Calculated properties

compound; case; theory; remark; work function (WF) of the surface with the adsorbed species [eV]
Ru(0001) slab with an ordered (2×2) overlayer of O adatoms in threefold hcp positions (¼ monolayer); "adsorbed product of the step Ru(dmbd)(CO)3 → C9H9O3Ru* + H* (Ru(dmbd)(CO)3 dissociates at a C-H bond of one of the diene's methyls; dmbd = 2,3-dimethylbutadiene), coverage 0.99 per nm²"; r²SCAN on r²SCAN+rVV10 geometries; the product may have lower forms; 4.23